First-principles data

Task: estimate the HSE06 on r²SCAN+rVV10 geometries result for polar o-Hf0.5Zr0.5O2 with 3.12% of the cations replaced by Ba and 1.56% of the O sites left vacant as compensation ((001) film at +1% biaxial strain, one quasi-random Zr16Hf15BaO63 cell, uniform polarization reversal with the polar and spacer layers swapping roles) (remark: not checked against measurements; may be too low, as this method's own top may lie elsewhere).
Answer: ferroelectric switching barrier 20.2 meV per formula unit

Q: What does rev-vdW-DF2 give for AlI(ads) → Al(ads) + I(ads) on RhAl(110) (Al/Rh termination) with 8.9 O nm⁻² preadsorbed (1.01 nm² cell) (remark: this method missed its lab check on clean surfaces' barriers; the surface itself rearranges; may include a further rebuilding of the surface; any barrier to entering the layer is left out)?
A: The apparent activation energy relative to the gas-phase reactant is -3.26 eV.

Task: estimate the HSE06 on r²SCAN geometries result for an O atom (bonded to 1 Ga and 2 Zn; 2.77 Å from the defect) at an O vacancy (charge +2; the missing O was bonded to 3 Ga; nearest metals Ga at 2.3 Å, Ga at 2.4 Å, Ga at 2.7 Å, Zn at 2.9 Å and Ga at 3.1 Å) in non-crystalline Ga-Zn oxide of metal composition Ga:Zn = 2:1 (remark: such values missed their lab check; a learned potential made the glass; includes a lasting rearrangement of the glass).
Answer: ¹⁷O quadrupolar coupling constant C_Q 4.87 MHz

Task: estimate the DFT (r2SCAN) result for erbium incorporated on the hafnium sublattice (ErHf) in tetragonal HfO2.
Answer: magnitude of the Er displacement from its lattice site for defect charge +1 0.11 Å

Q: What does RPBE ΔSCF on r²SCAN+rVV10 geometries give for a Cl atom (bonded to W; Cl-W 2.27 Å; one of 2 alike) of intact adsorbed WCl5 on p(2×1)-O/Mo(110) (0.5 ML, threefold hollow) (coverage 0.89 per nm²) (remark: not checked against measurements; partly dissociated, with a bond stretched by over 18%; at best metastable, as a reacted form is lower; may include a change of magnetic state)?
A: The Cl 2p3/2 binding energy shift relative to Cl bonded to H in gas-phase HCl (work function of the adsorbate-free surface added) is -4.38 eV.

Q: What does r²SCAN with a full core hole give for an O atom (neighbours Ga at 1.77 Å (which has 4 O), In at 2.01 Å (5 O)) in InGaZnO4 quenched into the amorphous state at 3 K ps⁻¹ (defect-free, quenched sample 7, 1 eV broadening, energy scale calibrated to ZnO's measured peak) (remark: not checked against measurements; a learned potential made the glass)?
A: The O K-edge XANES peak height (absolute cross section, peak 1 of 2) is 0.92 Mb and the O K-edge XANES peak height (absolute cross section, 2nd of 2 peaks) is 0.64 Mb.

Q: What does ωB97M-V//ωB97X-D3(BJ) give for gaseous NbF5(NMe3) (name: pentafluoro(trimethylamine)niobium)?
A: The Nb(4d) character of the attached electron's orbital at the anion's equilibrium geometry is 72 %, the F(2p) character of the attached electron's orbital at the anion's equilibrium geometry is 19 %, the proportion of the additional electron's orbital in the relaxed negative ion not described by the free atoms' occupied shells is 9 % and the rms radius of the added electron's orbital at the anion equilibrium geometry is 1.3 Å.

Task: estimate the ωB97M-V/SMD//B3LYP-D4 with 12 explicit outer waters result for aqueous [Ba(C2H4NO2)(OH)(H2O)6] (dodecahedral, singlet, ligand bound by 1 carboxyl O; ligand, in any protonation state: glycinate).
Answer: total IAO charge on the outer water molecules -0.17 e

Q: What does rev-vdW-DF2//r²SCAN+rVV10 give for the etch step *Si + *NH2 + HBr(g) → *Si-Br + NH3(g) (HBr turning NH2 into NH3; once the site has reacted with 2 HBr) on bare (0001) surface of β-Si3N4 (1.50 nm² cell) (remark: not checked against measurements; the surface is metastable, as it has a lower form)?
A: The reaction barrier measured from the adsorbed initial state is 0.66 eV, the relative TS energy (separated reactants = 0) is -0.17 eV and the reverse barrier from the adsorbed products is 1.89 eV.

Task: estimate the hybrid DFT (HSE06) result for Al on Si's site next to Mg on Si's site in 4H-SiC (space group P63mc) (in its lowest form at each charge) (remark: the pair may not be bound; not checked against measurements).
Answer: hydrostatic strain-induced shift in formation energy for charge state q = -2 at ΔV/V = -1.5%, with E_F at the valence band maximum 254 meV, hydrostatic strain-induced shift in formation energy for charge state q = -2 at ΔV/V = +1.5%, with E_F at the valence band maximum -253 meV, change in defect formation energy at -2% biaxial strain in the (001) plane for charge state -2, with the Fermi level at the VBM 457 meV, change in defect formation energy at +2% biaxial strain in the (001) plane for charge state -2, with the Fermi level at the VBM -856 meV, ΔE_form (-1% strain, uniaxial stress ∥ [100], q = -2, E_F at VBM, most stable orientation) -28 meV and ΔE_form (+1% strain, uniaxial stress ∥ [100], q = -2, E_F at VBM, most stable orientation) -229 meV

Task: estimate the DFT (r2SCAN) result for cleavage on the (100) plane of SrO (space group Fm-3m) (cut between atomic planes 2.58 Å apart, with Sr and O outermost on both sides).
Answer: number of broken bonds per unit area 15.0 per nm² and longitudinal elastic constant normal to the plane 183 GPa

Task: estimate the r²SCAN+rVV10 result for single Nb atom on free-standing ML 1T-HfS2 with a top-bottom S vacancy pair at the shortest possible separation (at the transition state for passing through) (remark: the spin state depends on the k-mesh).
Answer: Hirshfeld atomic spin moment, Nb 0.10 μ_B and net spin magnetization 1 μ_B

Q: What does RPBE//rev-vdW-DF2 give for PH adsorbed on Al/Ru-terminated RuAl(110) (remark: the same calculation in rev-vdW-DF2 missed its lab check)?
A: The formation energy referenced to gas-phase PH3 and H2 is -1.30 eV.

Task: estimate the DFT (r2SCAN) result for an In atom (neighbours O at 2.03, 2.09, 2.10, 2.17 and 2.22 Å; nearest metal In at 3.14 Å; 2.25 Å from the defect) at an O vacancy with one H 2.9 Å away (charge 0; as H on metal; the missing O was bonded to 3 In and 1 Zn; the metals nearest to the vacant site are In at 2.1 Å, In at 2.2 Å, Zn at 2.3 Å, In at 2.3 Å and In at 3.6 Å) in a-In–Ga–Zn–O with cation ratio In:Ga:Zn = 4:1:1 (remark: a learned potential made the glass; it may ionize in a larger cell; this form is never the stable one in HSE06).
Answer: N_s↑ − N_s↓ in the atom's PAW sphere 0.009 electrons, on-site p spin magnetisation within the PAW radius 0.008 electrons and d-orbital spin population in the atom's PAW sphere 0.004 electrons

Task: estimate the HSE06 on r²SCAN geometries result for a Zn atom (bonded to 4 O; 3.60 Å from the defect) at interstitial H (charge +1; as a hydroxyl; nearest metals Ga at 2.6 Å, In at 2.7 Å, In at 2.8 Å, In at 2.9 Å and Zn at 3.3 Å) in amorphous In-Ga-Zn oxide (In:Ga:Zn = 5:1:6) (remark: such values missed their lab check; a learned potential made the glass).
Answer: ⁶⁷Zn NMR quadrupolar coupling parameter C_Q -26.0 MHz

Task: estimate the r²SCAN+rVV10 result for the reaction H(g) + SiH3* → SiH2* + H2(g) (abstraction by a radical) at a surface C atom on diamond(001)-2×1 with the rest of the surface covered by H (a neighbouring C bears H, 1.01 nm² cell).
Answer: zero-point vibrational contribution to ΔE_ads in the pre-reaction state 0.02 eV and ZPE(separated products) − ZPE(separated reactants) 0.01 eV